Calculated properties

Calculations on an ordered alloy with arsenic at a site fraction x = 1/16 on the silicon sublattice of elemental silicon (Fd3̄m, No. 227) (neutral Si₁₅As supercell, space group F4̄3m, (111)[112̄] shear, all other stress components relaxed) with r²SCAN yield a relative change in shear-plane spacing at 21% shear strain of 0.6 %, a relative change in shear-plane spacing at 24.5% shear strain of 0.5 %, a relative change in shear-plane spacing at 28% shear strain of 0.2 %, a relative change in shear-plane spacing at 31.5% shear strain of -0.1 %, a relative change in shear-plane spacing at 35% shear strain of -0.5 % and a relative change in shear-plane spacing at 36.7% shear strain of -0.7 %.